Calculated properties

transition-state theory on ωB97M-V//r2SCAN+rVV10 gives RuO4 adsorbed on a full inhibitor layer of acetic acid (bound by AcOH + OH* → C2H3O2* + H2O; 0.7 per nm²) on methylated a-SiO₂ representing SiOCH, with surface densities of 2.8 nm⁻² for Si-CH₃ and 1.4 nm⁻² for OH (1.45 nm² periodic slab, gas held at 10 Pa) (remark: not checked against measurements; one patch of a glass that a learned potential made; the slab may have a lower form; with estimated vibrations) a log10 of the equilibrium fractional coverage by the intact molecule, ignoring reactions (250 °C) of -6.5. transition-state theory on r2SCAN+rVV10 gives RuO4 adsorbed on a full inhibitor layer of acetylacetone (enol) (bound by Hacac + NH2* → C5H7O2* + NH3; 3.4 per nm²) on amorphous Si3N4 with 4.3 NH2 and 4.3 NH per nm² (1.16 nm² cell, gas at 10 Pa) (remark: not checked against measurements; one patch of a glass that a learned potential made; the slab has a lower form; with estimated vibrations) a log10 of the equilibrium fractional coverage by the intact molecule, ignoring reactions (250 °C) of -7.5. transition-state theory on r2SCAN+rVV10 predicts that (cyclopentadienyl)tris(dimethylamido)hafnium adsorbed on a full inhibitor layer of 3-hexyne (bound by hexyne + H* → C6H11*; 2.5 per nm²) on amorphous HfO₂ film surface with an areal OH density of 6.7/nm² (1.19 nm² periodic slab, gas held at 10 Pa) (remark: not checked against measurements; one patch of a glass that a learned potential made; with estimated vibrations) has a log10 of the equilibrium fractional coverage by the intact molecule, ignoring reactions (250 °C) of -8.7. transition-state theory on r2SCAN+rVV10 gives bis(2,4-dimethylpentadienyl)ruthenium adsorbed on a full inhibitor layer of butanethiol (bound by BuSH → C4H9S* + ½ H2; 5.7 per nm²) on bare (0001) face of ruthenium (1.57 nm² periodic slab, gas held at 10 Pa) (remark: not checked against measurements; with estimated vibrations) a log10 of the equilibrium fractional coverage by the intact molecule, ignoring reactions (250 °C) of -10.6. transition-state theory on HSE06-D3(BJ)//r2SCAN+rVV10 predicts that dicarbonyl(methylcyclopentadienyl)(nitrosyl)molybdenum adsorbed on a full inhibitor layer of aniline (bound by aniline + OH* → C6H6N* + H2O; 4.5 per nm²) on amorphous Al₂O₃ film surface with an areal OH density of 7.2/nm² (1.11 nm² periodic slab, gas held at 10 Pa) (remark: not checked against measurements; one patch of a glass that a learned potential made; the slab has a lower form; with estimated vibrations) has a log10 of the equilibrium fractional coverage by the intact molecule, ignoring reactions (250 °C) of -8.7. transition-state theory on r2SCAN+rVV10 predicts that trichloro(propyl)silane adsorbed on bare (110) face of tungsten (1.13 nm² periodic slab, gas held at 10 Pa) has a log10 of the equilibrium fractional coverage by the intact molecule, ignoring reactions (250 °C) of -4.5. transition-state theory on r2SCAN+rVV10 predicts that dicarbonyl(cyclopentadienyl)(ethyl)ruthenium adsorbed on bare (110) face of molybdenum (1.12 nm² periodic slab, gas held at 10 Pa) has a log10 of the equilibrium fractional coverage by the intact molecule, ignoring reactions (250 °C) of 0.0.